Calculated properties

## SrZrO3 (perovskite, 8 f.u.) with 1 Al-for-Zr and 1 Ta-for-Zr substitutions, zero-stress geometry in P-1, lowest-energy atomic arrangement found, axes chosen so that a_pc ≤ b_pc ≤ c_pc
DFT (PBEsol) results
remark: not checked against measurements
a-axis length: 4.038 Å
lattice parameter b: 4.039 Å
c: 4.048 Å
volume per formula unit: 66.02 Å^3
average bond angle at anions shared by neighboring octahedra: 160.3 deg
largest absolute difference between a cell angle and 90°: 0.1 deg

## HfO2 (polar orthorhombic, No. 29) doped with Sr and Ta on 3.12% and 6.25% of the cation sites respectively, zero pressure, one Hf29Ta2SrO64 SQS
hybrid DFT (HSE06) results
remark: not checked against measurements
cell length a: 5.256 Å
lattice constant b: 5.042 Å
lattice parameter c: 5.073 Å

## rock-salt GaN co-doped with 16.7 at.% Be and 16.7 at.% Zr (cation basis), zero pressure, one Ga32Be8Zr8N48 SQS
r2SCAN+rVV10 results
remark: not checked against measurements
cell length a: 4.319 Å

## B3-type AlN with cation-site occupancies of 16.7% Sr and 16.7% Hf, zero pressure, one Al32Sr8Hf8N48 SQS
DFT (LDA) results
remark: not checked against measurements
cell length a: 4.604 Å

## rock salt GaN with Li on 4.17% of the cation sites and Ta on 4.17% of the cation sites, stress-free, one quasi-random Ga44Li2Ta2N48 cell
r2SCAN+rVV10 results
remark: not checked against measurements
cell length a: 4.226 Å

## B3-type AlN with cation-site occupancies of 8.33% In and 8.33% La, zero pressure, one Al40In4La4N48 SQS
DFT (LDA) results
remark: not checked against measurements
cell length a: 4.483 Å

## layered hexagonal (held flat) AlN with Si on 6.25% of the cation sites and compensating vacancies on 2.08% of the cation sites, clamped to the wurtzite phase's (0001) plane at 0% biaxial strain, one quasi-random Al44Si3N48 cell
DFT (LDA) results
remark: not checked against measurements
cell length a: 3.080 Å
lattice parameter c: 4.369 Å

## ZnO:Ca (8.33 cat%), layered hexagonal structure with the layers fixed flat, Zn44Ca4O48 SQS supercell, one configuration, coherent with wurtzite (0001) at -2% biaxial strain
r2SCAN+rVV10 results
remark: not checked against measurements
cell length a: 3.206 Å
lattice parameter c: 5.315 Å

## polar orthorhombic (Pca21) ZrO2 with Al on 3.12% of the cation sites and H on 1.56% of the anion sites, zero pressure, one Zr31AlO63H SQS
DFT (r2SCAN) results
remark: not checked against measurements
cell length a: 5.284 Å
lattice constant b: 5.058 Å
lattice parameter c: 5.079 Å

## layered hexagonal ZnO, held flat, with Sn substituted on 4.17% of cation sites and 4.17% of cation sites left vacant for charge compensation, zero pressure, one Zn44Sn2O48 SQS
DFT (LDA) results
remark: not checked against measurements
cell length a: 3.378 Å
lattice parameter c: 4.448 Å

## a (100) superlattice of anatase TiO2 and ZrO2, 2 and 2 cation planes in turn, stress-free, space group P2/c, the ideal anatase cell's axes
DFT (PBEsol) results
remark: not checked against measurements
a-axis length: 3.850 Å
lattice parameter b: 3.936 Å
c: 10.183 Å
volume per formula unit: 38.57 Å^3
largest absolute difference between a cell angle and 90°: 1.2 deg

## HfO2 (polar orthorhombic, No. 29) doped with La and V on 3.12% and 3.12% of the cation sites respectively, zero pressure, one Hf30LaVO64 SQS
r2SCAN+rVV10 results
remark: not checked against measurements
cell length a: 5.264 Å
lattice constant b: 5.032 Å
lattice parameter c: 5.062 Å

## rock salt Al0.67Sc0.33N with Ca on 2.08% of the cation sites and Si on 2.08% of the cation sites, stress-free, one quasi-random Al30Sc16SiCaN48 cell
DFT (r2SCAN) results
remark: not checked against measurements
cell length a: 4.234 Å

## wz-GaN:Mg,W with 12.5% Mg and 4.17% W as percentages of all cation sites, zero pressure, one Ga40Mg6W2N48 SQS
DFT (r2SCAN) results
remark: not checked against measurements
cell length a: 3.222 Å
lattice parameter c: 5.203 Å

## layered hexagonal ZnO, held flat, with Y substituted on 4.17% of cation sites and 2.08% of cation sites left vacant for charge compensation, zero pressure, one Zn45Y2O48 SQS
DFT (r2SCAN) results
remark: not checked against measurements
cell length a: 3.439 Å
lattice parameter c: 4.453 Å

## cubic zinc-blende ZnO with Zr substituted on 4.17% of the cation sites and 4.17% of the cation sites left vacant for charge compensation, zero pressure, one Zn44Zr2O48 SQS
DFT (r2SCAN) results
remark: not checked against measurements
cell length a: 4.550 Å